When an ordered monolayer of the amine C6H7N (R-NH2 → RNH2*, R = phenyl) on unmodified copper (111) (packing density 5.21 molecules/nm², 2 per supercell) is calculated with rev-vdW-DF2 (remark: not every molecule is bonded to the surface), the mean number of bonds to the surface is 0.5 per molecule and the bond length from the molecule's N to the surface's Cu is 2.18 Å.